Simulation summary

alpha-alumina, Zn_Al defect, charge +1, spin 1, about C3 symmetry, nucleus: Al with 6 O at 1.84 to 1.99 Å, 1.99 Å from the atom with the most spin | HSE06 (remark: the isotropic part lacks core polarization) | smallest-magnitude principal value of the ²⁷Al hyperfine tensor: -7.62 MHz | intermediate-magnitude principal component of A(²⁷Al): -8.16 MHz | largest-magnitude principal value of the ²⁷Al hyperfine tensor: -8.16 MHz
w-aluminum nitride, Si_N defect, charge 0, spin 1/2, about C1 symmetry, nucleus: Al with 3 N at 1.86 to 1.89 Å and 1 Si at 2.27 Å, 2.27 Å from the atom with the most spin | HSE06 (remark: the isotropic part lacks core polarization) | smallest-magnitude principal value of the ²⁷Al hyperfine tensor: 87.8 MHz | intermediate-magnitude principal component of A(²⁷Al): 89.0 MHz | largest-magnitude principal value of the ²⁷Al hyperfine tensor: 143 MHz